| crystal | space group | theory | result |
|---|---|---|---|
| orthorhombic Ti3Ni3Cd2Si | Amm2 | WC | average DOS within approximately ±0.4 eV of the Fermi level 0.761 states/eV per atom |
| monoclinic Y3ScHfZrO10 | Cm | SevenNet-0 (machine-learned potential) | incompressibility 143 GPa |